Computed values

Calculations on ZrNb2CrC4 in R3m with DFT-PBEsol yield a length of lattice vector a of 3.147 angstrom, a cell parameter along the c axis of 30.05 angstrom, a density of 7.288 g/cm³, an average nearest-neighbor distance of 2.182 angstrom and a shortest interatomic contact of 2.102 angstrom.
With DFT-r2SCAN, we obtain for zirconium substituting for tantalum (Zr_{Ta}) in Hf-Ta-Ag compound HfTaAg in P4/nmm, tetragonal (substituted fraction x = 1/8) a length of lattice vector a of 3.430 angstrom, a cell parameter along the c axis of 9.699 angstrom, a mean dopant-site bond length (CN = 14) of 3.139 angstrom and a relative change in volume per atom of 1.079 %.
Calculations on Zn3Cd4SeTe6 in R3m, rhombohedral with DFT-r2SCAN yield a length of lattice vector a of 4.453 angstrom and a cell parameter along the c axis of 76.78 angstrom.
With DFT-PBEsol, we obtain for cobalt substituting for manganese (Co_{Mn}) in full-Heusler Fe2MnSi (substituted fraction x = 1/8) a length of lattice vector a of 5.512 angstrom, a mean dopant-site bond length (CN = 8) of 2.393 angstrom and a relative change in volume per atom of -0.395 %.
With DFT-PBEsol, we obtain for silver substituting for ruthenium (Ag_{Ru}) (site 2 of 4) in Ru-Co-Cu compound Ru2Co4Cu in P3m1, trigonal (25% Ag-doped) a length of lattice vector a of 2.570 angstrom, a cell parameter along the c axis of 28.84 angstrom, a mean dopant-site bond length (CN = 12) of 2.733 angstrom and a relative change in volume per atom of 1.647 %.
Calculations on fluorine substituting for chlorine (F_{Cl}) in a sheet of CdClI (substituted fraction x = 1/12) with DFT-HSE06 yield a length of lattice vector a of 4.130 angstrom, a cell parameter along the b axis of 6.928 angstrom, a z_max − z_min of the atomic positions of 3.704 angstrom, a mean dopant-site bond length (CN = 3) of 2.325 angstrom and a per-atom area change ΔA/A0 of -0.962 %.
Calculations on the Ta-Nb-W compound Ta4NbW5 in P4/mmm, tetragonal with DFT-r2SCAN yield a length of lattice vector a of 3.226 angstrom and a cell parameter along the c axis of 16.14 angstrom.
Calculations on zinc substituting for vanadium (Zn_{V}) in tetragonal IrV (substituted fraction x = 1/16) with DFT-r2SCAN yield a length of lattice vector a of 2.746 angstrom, a cell parameter along the c axis of 3.620 angstrom, a mean dopant-site bond length (CN = 12) of 2.704 angstrom and a relative change in volume per atom of -0.007 %.
Calculations on magnesium substituting for silver (Mg_{Ag}) (4-fold site) in Ba-Pd-Ag-Bi compound Ba2PdAg3Bi4 in P-4m2, tetragonal (16.7% Mg-doped) with DFT-r2SCAN yield a length of lattice vector a of 4.889 angstrom, a cell parameter along the c axis of 12.05 angstrom, a mean dopant-site bond length (CN = 4) of 2.877 angstrom and a relative change in volume per atom of 0.154 %.
Calculations on Ca8Pt16Al11GaSi4 in Imm2 with DFT-r2SCAN yield a length of lattice vector a of 8.325 angstrom, a cell parameter along the b axis of 8.334 angstrom and a cell parameter along the c axis of 20.96 angstrom.
Calculations on Cd substituting for Pd (next to 2 Ga, 2 Ge and 7 Pd) in Pd8GaGe2 in Immm (4.17% Cd) with DFT-r2SCAN yield a length of lattice vector a of 3.949 angstrom, a cell parameter along the b axis of 7.168 angstrom, a cell parameter along the c axis of 11.83 angstrom, a mean dopant-site bond length (CN = 11) of 2.848 angstrom and a relative change in volume per atom of 1.222 %.
Calculations on the manganese ruthenium selenide MnRuSe2 in P-4m2, tetragonal with rVV10 yield a length of lattice vector a of 3.823 angstrom, a cell parameter along the c axis of 5.675 angstrom, a density of 6.284 g/cm³, an average nearest-neighbor distance of 2.468 angstrom and a mean interlayer spacing ⟨d⟩ of 5.675 angstrom.
Calculations on nitrogen substituting for carbon (N_{C}) (next to 3 Nb and 3 V) in tantalum niobium vanadium carbide TaNb4VC3 in P3m1, trigonal (substituted fraction x = 1/12) with DFT-r2SCAN yield a length of lattice vector a of 3.097 angstrom, a cell parameter along the c axis of 14.64 angstrom, a mean dopant-site bond length (CN = 6) of 2.122 angstrom and a relative change in volume per atom of -0.260 %.
Calculations on the titanium ruthenium bismuth arsenide Ti2Ru3BiAs in Cm, monoclinic with DFT-HSE06 yield a length of lattice vector a of 7.545 angstrom, a cell parameter along the b axis of 4.355 angstrom, a cell parameter along the c axis of 7.333 angstrom, a density of 10.02 g/cm³, an average nearest-neighbor distance of 2.512 angstrom and an As–neighbour distance averaged over the 11 closest atoms of 2.803 angstrom.
With DFT-r2SCAN, we obtain for Ni substituting for Pd (site 1 of 2) in Pd2In in Pnma (1 in 16) a length of lattice vector a of 5.622 angstrom, a cell parameter along the b axis of 4.225 angstrom, a cell parameter along the c axis of 8.257 angstrom, a mean dopant-site bond length (CN = 12) of 2.828 angstrom and a relative change in volume per atom of -1.046 %.
With DFT-r2SCAN, we obtain for antimony substituting for arsenic (Sb_{As}) (site 5 of 7) in GaIn7PAs7 in P1, triclinic (substituted fraction x = 1/14) a length of lattice vector a of 4.273 angstrom, a cell parameter along the b axis of 7.407 angstrom, a cell parameter along the c axis of 14.67 angstrom, a mean dopant-site bond length (CN = 4) of 2.729 angstrom and a relative change in volume per atom of 1.385 %.
Calculations on silicon substituting for gallium (Si_{Ga}) (site 2 of 2) in gallium aluminum phosphide Ga3Al5P8 in Amm2, orthorhombic (substituted fraction x = 1/6) with DFT-r2SCAN yield a length of lattice vector a of 3.905 angstrom, a cell parameter along the b axis of 7.721 angstrom, a cell parameter along the c axis of 21.52 angstrom, a mean dopant-site bond length (CN = 4) of 2.282 angstrom and a relative change in volume per atom of -0.861 %.
Calculations on palladium substituting for silver (Pd_{Ag}) (next to 4 Ag and 8 Al) in Ag-Al compound Ag3Al5 in P-4m2, tetragonal (substituted fraction x = 1/12) with DFT-r2SCAN yield a length of lattice vector a of 4.019 angstrom, a cell parameter along the c axis of 8.100 angstrom, a mean dopant-site bond length (CN = 12) of 2.817 angstrom and a relative change in volume per atom of -0.985 %.
Calculations on La substituting for Y in YAuO2 in P63/mmc (1 in 8) with DFT-r2SCAN yield a length of lattice vector a of 3.596 angstrom, a cell parameter along the c axis of 12.04 angstrom, a mean dopant-site bond length (CN = 6) of 2.401 angstrom and a relative change in volume per atom of 2.122 %.
Calculations on Ti substituting for Ta in AlB2-type TaB2 in P6/mmm (1 in 8) with DFT-r2SCAN yield a length of lattice vector a of 3.087 angstrom, a cell parameter along the c axis of 3.297 angstrom, a mean dopant-site bond length (CN = 12) of 2.410 angstrom and a relative change in volume per atom of -0.819 %.
With DFT-r2SCAN, we obtain for gold substituting for zinc (Au_{Zn}) (site 3 of 6) in Zn6Mg2S7Se in P3m1, trigonal (substituted fraction x = 1/18) a length of lattice vector a of 3.876 angstrom, a cell parameter along the c axis of 25.59 angstrom, a mean dopant-site bond length (CN = 4) of 2.518 angstrom and a relative change in volume per atom of 0.445 %.
Calculations on gold substituting for zinc (Au_{Zn}) in lanthanum zinc silicide LaZnSi in P-6m2, hexagonal (substituted fraction x = 1/8) with DFT-r2SCAN yield a length of lattice vector a of 4.226 angstrom, a cell parameter along the c axis of 4.413 angstrom, a mean dopant-site bond length (CN = 3) of 2.483 angstrom and a relative change in volume per atom of 0.579 %.
Calculations on antimony substituting for tellurium (Sb_{Te}) (site 1 of 3) in Hg4Cd4S5Te3 in Pm, monoclinic (substituted fraction x = 1/6) with DFT-r2SCAN yield a length of lattice vector a of 7.476 angstrom, a cell parameter along the b axis of 4.319 angstrom, a cell parameter along the c axis of 14.59 angstrom, a mean dopant-site bond length (CN = 4) of 2.740 angstrom and a relative change in volume per atom of -0.459 %.
With DFT-r2SCAN, we obtain for ZnGaAlSe3Te in P1 a length of lattice vector a of 5.685 angstrom, a cell parameter along the b axis of 5.714 angstrom and a cell parameter along the c axis of 6.799 angstrom.
Calculations on chlorine substituting for sulfur (Cl_{S}) (site 3 of 3) in barium platinum sulfide Ba6PtS5 in C2/m, monoclinic (substituted fraction x = 1/15) with DFT-r2SCAN yield a length of lattice vector a of 7.865 angstrom, a cell parameter along the b axis of 13.60 angstrom, a cell parameter along the c axis of 7.887 angstrom, a mean dopant-site bond length (CN = 6) of 3.319 angstrom and a relative change in volume per atom of 0.122 %.
With DFT-PBEsol, we obtain for the In-Ga-Sn compound In9GaSn2 in Pmmm, orthorhombic a length of lattice vector a of 4.522 angstrom, a cell parameter along the b axis of 5.096 angstrom, a cell parameter along the c axis of 13.07 angstrom, a density of 7.389 g/cm³, an average nearest-neighbor distance of 3.121 angstrom and a Sn–neighbour distance averaged over the 12 closest atoms of 3.324 angstrom.
Calculations on the Y-Ni-Cu-Al compound Y3NiCu2Al3 in P-62m, hexagonal with DFT-PBEsol yield a length of lattice vector a of 6.907 angstrom, a cell parameter along the c axis of 3.974 angstrom, a density of 5.395 g/cm³, an average nearest-neighbor distance of 2.686 angstrom and a Cu–neighbour distance averaged over the 9 closest atoms of 2.828 angstrom.
With DFT-r2SCAN, we obtain for gallium substituting for tin (Ga_{Sn}) (site 3 of 3) in Sn3Pb5S4Se4 in Pmm2, orthorhombic (substituted fraction x = 1/6) a length of lattice vector a of 5.971 angstrom, a cell parameter along the b axis of 6.009 angstrom, a cell parameter along the c axis of 12.13 angstrom, a mean dopant-site bond length (CN = 6) of 2.994 angstrom and a relative change in volume per atom of -1.519 %.
With DFT-r2SCAN, we obtain for lanthanum substituting for hafnium (La_{Hf}) in HfGeO4 in I41/a, tetragonal (substituted fraction x = 1/4) a length of lattice vector a of 4.921 angstrom, a cell parameter along the c axis of 10.89 angstrom, a mean dopant-site bond length (CN = 8) of 2.428 angstrom and a relative change in volume per atom of 6.433 %.
Calculations on manganese substituting for indium (Mn_{In}) in rock-salt InAs in Fm-3m, cubic (substituted fraction x = 1/16) with DFT-r2SCAN yield a length of lattice vector a of 5.659 angstrom, a mean dopant-site bond length (CN = 6) of 2.638 angstrom and a relative change in volume per atom of -1.300 %.
Calculations on the indium gallium antimonide In4Ga3Sb7 in I-4m2, tetragonal with DFT-r2SCAN yield a length of lattice vector a of 4.503 angstrom and a cell parameter along the c axis of 44.77 angstrom.
With DFT-r2SCAN, we obtain for CaScNi2Al4 in Amm2 a length of lattice vector a of 6.887 angstrom, a cell parameter along the b axis of 4.014 angstrom, a cell parameter along the c axis of 9.802 angstrom, a density of 3.804 g/cm³, an average nearest-neighbor distance of 2.500 angstrom and a shortest interatomic contact of 2.420 angstrom.